Simulation summary

r2SCAN+rVV10 run on methylated amorphous SiO2 (a model of SiOCH), with 2.8 Si-CH3 and 1.4 OH per nm², carrying the product of O-H* + Ru(cymene)(chd) → O-Ru(cymene)(chd·H)*, reaction Ru(cymene)(chd·H)* + H2 → RuH(cymene)* + chd·H2, 1.45 nm² cell (remark: not checked against measurements; a higher saddle may lie on the way; a lower path may exist; one patch of a glass that a learned potential made; the slab may have a lower form) finished: activation barrier from the adsorbed state = 0.73 eV, transition-state level, with the zero of energy at the separated reactants = 0.65 eV
rev-vdW-DF2//r2SCAN+rVV10 run on Si(001)-(2×1):H surface, apart from the reacting sites, reaction Si2H5* + H* → SiH2* + SiH4(g) (elimination from an adsorbed fragment; the group's SiH3 leaves with the other site's H) at neighbouring atoms of two dimers in one row (Si-Si2H5 and Si-H), 2.36 nm² cell (remark: not checked against measurements) finished: forward reaction barrier, Ea,fwd = 2.48 eV, reverse activation barrier measured from the adsorbed final state = 1.57 eV